Simulation summary

GGA-PBEsol predicts that FrAu2CuSe2 [C2/m] (on the lattice of FrAu2CuS2) (remark: without LO-TO splitting) has a highest Γ-point phonon frequency of 312 1/cm.

vdW-DF2 predicts that Pb3SnGe4Si4 [P1] (remark: doubtful: it includes the strain energy of another functional's geometry) has a SnGeSi–PbGeSi mixing energy (C2/m endmembers as reference) of 5.165 meV atom⁻¹.

GGA-PBEsol predicts that Lu2Ba3S6 [I4/mmm] has an effective mass of electrons of 0.89 m₀.

r2SCAN+D3(BJ) predicts that MgO4 [P2/m] (remark: doubtful: the cell is unstable against strain in DFT) has a polycrystalline shear modulus in the Voigt-Reuss-Hill approximation of 19.31 GPa, an isotropic Young's modulus in the Voigt–Reuss–Hill (VRH) scheme of 49.97 GPa, a ν_H of 0.294, a speed of sound (longitudinal, polycrystalline) of 5.124 km s⁻¹, an aggregate shear-wave velocity V_S of 2.770 km s⁻¹ and a Θ_D (elastic) of 406.0 K.